Calculations on an O atom (bonded to 2 In and 2 Zn; 2.90 Å from the defect) at interstitial H (charge +1; as a hydroxyl; nearest metals Ga at 2.4 Å, In at 2.7 Å, Ga at 2.8 Å, Zn at 2.9 Å and Ga at 2.9 Å) in low-density non-crystalline InGaZnO4 (mass density 5.53 g/cm³) with DFT-r2SCAN (remark: not checked against measurements; a learned potential made the glass; without the cell's charged background, about 0.2 eV higher per unit of positive charge; with the core hole its sign may differ) yield an O 1s BE shift (initial state only) vs. mean O BE of the defect-free film of -0.45 eV and an initial-state contribution to the O 1s binding energy shift, referenced to the same atom with no defect present of 0.02 eV.